optB88-vdW on rev-vdW-DF2 geometries gives an ordered monolayer of the phosphonic acid C4H11O3P (R-PO(OH)2 → RPO3* + H2, R = butyl) on bare Cu(100) (4.51 molecules per nm², 2 per cell) (remark: not checked against measurements) a monolayer formation energy per molecule from the uncoated substrate and the vapor (negative values favorable) of -1.51 eV.